First-principles data

When ordered GeTe₀.₅Se₀.₅ in Pmc2₁ is calculated with DFT (LDA), the m_h* (harmonic average over directions) is 0.301 m_0.

When MoSeTe in P6₃mc is calculated with PBE+D3(BJ), the m_h* (harmonic average over directions) is 1.081 m_0, the VRH shear modulus G is 41.74 GPa, the VRH Young's modulus is 99.40 GPa, the second-order elastic constant C11 is 159.7 GPa and the second-order elastic constant C12 is 34.50 GPa.

When an atomically thin sheet of BiSbSeTe₂ in C2/m (1-layer-thick film) is calculated with PBE+D3, the m_h* (harmonic average over directions) is 0.731 m_0.

When ordered In₀.₈Ga₀.₂P₀.₈As₀.₂ in Cm is calculated with DFT (PBEsol), the m_h* (harmonic average over directions) is 0.094 m_0.

When ordered ZnSe₀.₅Te₀.₅ in P3m1 is calculated with GLLB-SC, the m_h* (harmonic average over directions) is 0.261 m_0.

We ran DFT (r2SCAN) on ordered Hg₀.₅Zn₀.₂₅Cd₀.₂₅Te in I4̄2m and found that its m_h* (harmonic average over directions) is 0.107 m_0.

When ordered Mg₃Sb₀.₅P₀.₅As in Fmm2 is calculated with DFT (PBEsol) (remark: doubtful), the m_h* (harmonic average over directions) is 0.537 m_0.

When ordered Ba₀.₅Sr₀.₅HfO₃ in Imm2 is calculated with DFT (PBE) (remark: doubtful), the m_h* (harmonic average over directions) is 2.172 m_0.

We ran PW91 on ordered Sc₀.₁₂₅Ga₀.₁₂₅Al₀.₇₅N in P1 (remark: doubtful) and found that its m_h* (harmonic average over directions) is 2.104 m_0.

When ordered Mg₀.₂₅Zn₀.₆₂₅Cd₀.₁₂₅O in Pm is calculated with WC, the m_h* (harmonic average over directions) is 0.670 m_0 and the mixing enthalpy with respect to Pm MgZn₃O₄ and Pm MgCd₃O₄ is 14.12 meV per atom.

We ran DFT (LDA) on B3P2N in Cmc21 and found that its m_h* (harmonic average over directions) is 0.561 m_0.

When WTeMo₂O₁₂ in I4mm is calculated with DFT (PBE) (remark: doubtful), the m_h* (harmonic average over directions) is 1.603 m_0.

When WMoO6 in Pmn21 is calculated with rev-vdW-DF2, the m_h* (harmonic average over directions) is 1.874 m_0.

We ran DFT (PBE) on ordered Cd₀.₅Zn₀.₅AlGaO₄ in C2/m (remark: doubtful) and found that its m_h* (harmonic average over directions) is 1.566 m_0.

When an atomically thin sheet of 1T-hafnium(IV) selenide in P3̄m1 (4 ML) is calculated with DFT (LDA) (remark: doubtful: the gap is so narrow that the bands may be inverted), the m_h* (harmonic average over directions) is 0.167 m_0.

We ran DFT (r2SCAN) on RbSn₄P₃O₁₂ in F4̄3c and found that its m_h* (harmonic average over directions) is 2.450 m_0.